{"compound": "Ca2BiNbO6", "space_group": "I4/m", "method": "PBE", "average volume per atom [Å³ per atom]": 14}
{"compound": "Ru5Cu2Al3", "space_group": "P2/m", "system": "at 5 GPa", "method": "PW91", "computed E_g [eV]": 0.0}
{"compound": "antifluorite dilithium selenide", "system": "under biaxial strain of +1.5% in the (110) plane, other dimensions fixed", "method": "r2SCAN", "computed E_g [eV]": 3.5}
{"compound": "LiSrGaP2", "space_group": "I-4m2", "method": "PET-OMat-S (machine-learned potential)", "wavenumber of the lowest-lying optical phonon at the Brillouin zone centre (negative if imaginary) [1/cm]": 76.12}